Calculations on AlGaN2(000-1) covered by Mg3La with r²SCAN with HSE06 band edges (remark: this method failed its lab check) yield an n-type barrier height of 1.45 eV and a p-type barrier height of 2.73 eV. With r²SCAN+rVV10 with HSE06 band edges, we obtain for the Cr(110)–CaF2(110) (fluorite structure) interface an n-type barrier height of 3.26 eV. With HSE06 with spin–orbit coupling, we obtain for the junction between CdS0.5Se0.5 and Hg0.25Zn0.625Cd0.125S0.5Te0.5, (110) orientation, at the in-plane lattice constant of InP a conduction band offset ΔE_c (positive if lower in CdS0.5Se0.5) of 0.287 eV, a valence band offset ΔE_v (positive if lower in Hg0.25Zn0.625Cd0.125S0.5Te0.5) of -0.665 eV, a theoretical band gap of CdS0.5Se0.5 of 1.670 eV and a theoretical band gap of Hg0.25Zn0.625Cd0.125S0.5Te0.5 of 1.292 eV. With r²SCAN+rVV10, we obtain for tetragonal CuAlSe2(110) covered by tetragonal CuInS2(110), lattice match 2 a work of separation (WoS) of 1.31 J/m², a shortest interatomic distance across the interface of 2.25 Å and an interface dipole energy of -0.16 eV. Calculations on cubic YP(100) covered by rhombohedral Zr3O(0001) with r²SCAN+rVV10 yield a work of interfacial separation of 2.65 J/m², a shortest interatomic distance across the interface of 2.69 Å and a work function difference (Zr3O minus YP) of 0.39 eV. Calculations on the hexagonal AlB2(10-12)/chalcopyrite MgGeAs2(101) interface with r²SCAN+rVV10 with HSE06 band edges (remark: this method failed a lab check: a barrier's change between two metals on one substrate) yield an n-type barrier height of 0.74 eV and a p-type barrier height of 0.77 eV. With r²SCAN+rVV10 with HSE06 band edges, we obtain for P-3m1 Co2AlSi2(0001) on R-3m KBiS2(11-20) (remark: this method failed a lab check: a barrier's change between two metals on one substrate) a p-type barrier height of 1.38 eV. With r²SCAN+rVV10, we obtain for SiO2(001) [P4_12_12] covered by rhombohedral Sb2Te2Se(0001) a work of interfacial separation of 0.70 J/m², a shortest interatomic distance across the interface of 2.36 Å and an interface dipole potential of -2.72 eV. Calculations on orthorhombic K2Se3(010) covered by cubic SrPd2(100) with r²SCAN+rVV10 yield a shortest interatomic distance across the interface of 2.48 Å and an interface dipole potential of -1.57 eV. With r²SCAN with HSE06 band edges, we obtain for GaN(10-10) covered by ScSe (remark: this method failed its lab check) an n-type barrier height of 0.78 eV and a p-type barrier height of 2.38 eV. With a dielectric-dependent hybrid with spin–orbit coupling, we obtain for the junction between LaScO3 and LaAl0.25In0.75O3, (001) orientation, at the in-plane lattice constant of LaAl0.25In0.75O3 (remark: this method failed a lab check: barrier for electrons) a conduction band offset ΔE_c (positive if lower in LaScO3) of -0.711 eV. Calculations on AlAs(001) covered by AuAl2 with r2SCAN yield an interfacial energy of 1.13 J/m². Calculations on the orthorhombic perovskite SrNbO3(100)/tetragonal Si3Ge(112) [diamond structure (110)] interface with r²SCAN+rVV10 with HSE06 band edges (remark: this method failed a lab check: a barrier's change between two metals on one substrate) yield an n-type barrier height of 0.49 eV and a p-type barrier height of 0.34 eV. With a dielectric-dependent hybrid with spin–orbit coupling, we obtain for the junction between β-Al1.5In0.25Ga0.25O3 and β-Al0.5In0.25Ga1.25O3, (−201) orientation, at the in-plane lattice constant of β-Al1.25In0.25Ga0.5O3 (remark: this method failed a lab check: barrier for holes) a valence band offset ΔE_v (positive if lower in β-Al0.5In0.25Ga1.25O3) of -0.340 eV. With r²SCAN+rVV10, we obtain for Fm-3m BaO(100) on Fm-3m Ba2MgWO6(100) a work of interfacial separation of 2.84 J/m², a shortest interatomic distance across the interface of 1.97 Å and an interface dipole potential of -2.25 eV. Calculations on a GaN channel with an a-InYO3 dielectric with r2SCAN (remark: a learned potential made the glass) yield an insulator mass density ρ of 5.754 g cm⁻³ and a high-frequency dielectric constant of the insulator of 3.985.